First-principles data

* NaGaW$_2$O$_8$ (space group P2/c): strained cells' stresses (r²SCAN+U) input longitudinal modulus for the AMSET calculation 173 GPa
* zinc-blende GaSb (space group F-43m): strained cells' stresses (r²SCAN+rVV10) input longitudinal modulus for the AMSET calculation 102 GPa
* Hg$_2$Zn$_2$TeS$_3$ (space group C2): strained cells' stresses (r²SCAN+rVV10) input longitudinal modulus for the AMSET calculation 91 GPa
* wurtzite CdSe (space group P63mc): strained cells' stresses (r²SCAN) input longitudinal modulus for the AMSET calculation 71 GPa
* Cd$_2$PI (space group I$\bar{4}$2d): strained cells' stresses (r²SCAN) input longitudinal modulus for the AMSET calculation 51 GPa
* chalcopyrite AgGaSe$_2$ (space group I$\bar{4}$2d), temperature: 600, bands: hse06, carriers: holes, doping: 19: strained cells' stresses (r²SCAN) input longitudinal modulus for the AMSET calculation 81 GPa
* RhSnS (space group P2$_1$/c): strained cells' stresses (r²SCAN+rVV10) input longitudinal modulus for the AMSET calculation 231 GPa
* TiGeTe$_4$ (space group Cmc2$_1$): strained cells' stresses (r²SCAN+rVV10) input longitudinal modulus for the AMSET calculation 57 GPa